DFT results

Crystal & Space group & Method & Remark & ΔHf [eV/atom] & experiment \\
\hline
B2 CoFe & - & r²SCAN & - & -0.23 & - \\
Al4Ca3Ni8 & P63mc, No. 186 & PBE & - & -0.41 & - \\
Pb2ZrTiO6 & Fm-3m & vdW-DF & - & -2.62 & - \\
Co2MoSi2Ti & Pmc21, No. 26 & LDA & doubtful: it includes the strain energy of another functional's geometry & -0.78 & - \\
As2GaIn3Sb2 & P-4m2, No. 115 & PBE+D4 & doubtful: it includes the strain energy of another functional's geometry & -0.11 & - \\
CGeO4 & F-43m, No. 216 & LDA & - & -1.26 & - \\
S4SnW & Cm, No. 8 & optB86b-vdW & doubtful: it includes the strain energy of another functional's geometry & -0.46 & - \\
CrNiC2O6 & R-3 & vdW-DF-cx & doubtful: it includes the strain energy of another functional's geometry & -1.45 & - \\
WN (tungsten mononitride) & Fm-3m, No. 225 & LDA & - & -0.14 & WN (δ, WC-type, P-6m2): formation enthalpy = -24.5 kJ/mol, or -0.127 eV/atom (298 K) \\
Pt8Ge3Si & P-6m2 & LDA & doubtful: it includes the strain energy of another functional's geometry & -0.29 & - \\
MnP4Zn & P21/c, No. 14 & PBE & - & -0.14 & - \\
GaN4Sc2Y & R3m, No. 160 & PBEsol & doubtful: it includes the strain energy of another functional's geometry & -1.49 & - \\
β-dichromium nitride & P-31m, No. 162 & PBEsol & - & -0.56 & formation enthalpy = -131.8 kJ/mol (298.15 K) \\
SiO2 (silica) & I41/amd, No. 141 & LDA & doubtful: it includes the strain energy of another functional's geometry & -3.08 & SiO2 (phase not stated): formation enthalpy = -217.7 kcal/mol (298 K, crystalline) \\
AlInNSb & R3m, No. 160 & SCAN & - & -0.07 & - \\
GeSSe & P3m1, No. 156 & PBE+D3(BJ) & - & -0.23 & - \\
GdNiCu8Ge2 & I41/amd & PBE+U & - & -0.16 & - \\
cubic strontium hafnate & - & PBE & - & -3.29 & SrHfO3 (monoclinic): formation enthalpy = -1783.6 kJ/mol (298 K) \\
O5Sb2Si & Cmc21, No. 36 & PBE & - & -1.77 & - \\
O9Pb3SnZr2 & Pm, No. 6 & PBE & doubtful: it includes the strain energy of another functional's geometry & -2.11 & - \\
MgO10P2W2 & P1, No. 1 & PBE & - & -2.03 & - \\
Cl2Se3 & P21/c, No. 14 & SevenNet-l3i5+D3(BJ) (machine-learned potential) & - & -0.23 & - \\
CdMnS2 & R-3m, No. 166 & MACE-MPA-0 (machine-learned potential) & - & -0.52 & - \\
Ba2F8GeSn & P4mm, No. 99 & LDA & doubtful: it includes the strain energy of another functional's geometry & -3.28 & - \\